At the TASK on r2SCAN geometries level, MgZnO2 in space group Pmc2₁ doped to 2.6×10²¹ cm⁻³ with Nb on the Zn sublattice (12.5% of sites) (ordered alloy, neutral dopants (periodic supercell), pristine r2SCAN lattice, site symmetry Cs, spin-orbit coupling excluded) (remark: not checked against measurements; the host is distorted throughout the cell; another form is close in energy, and other methods may prefer it) shows a mean energy of the third-lowest majority-spin Nb d level in the conduction band (above the valence band edge) of 8.07 eV, a bottom of the third-lowest majority-spin Nb d level in the conduction band (above the valence band edge) of 7.34 eV, a top of the third-lowest majority-spin Nb d level in the conduction band (above the valence band edge) of 9.13 eV, a filling of the third-lowest majority-spin Nb d level in the conduction band of 0.0 % and a share on Nb of the third-lowest majority-spin Nb d level in the conduction band of 34 %.